The initial uptake of MoCl5 after the inhibitor benzaldehyde (100 Pa; a full layer wherever it stays) on bare Mo(110) versus amorphous Si₃N₄ with surface densities of 4.3 nm⁻² NH₂ and 4.3 nm⁻² NH (precursor at 10 Pa) was studied in transition-state theory on rev-vdW-DF2//r2SCAN+rVV10 (no better than guessing on published processes) (remark: this method missed its lab check on sticking probabilities; first steps on ideal surfaces, not a film's selectivity; one patch of a glass that a learned potential made; the slab has a lower form; this approach missed its lab check on selectivity; uptake on Mo(110) may be too high; uptake on Si3N4 may be too high), where its log10 of the ratio of the uptake rate on Mo(110) to that on Si₃N₄ at 250 °C equals 0.0 and its log10 of the ratio of the uptake rate on Mo(110) to that on Si₃N₄ at 400 °C equals 0.5.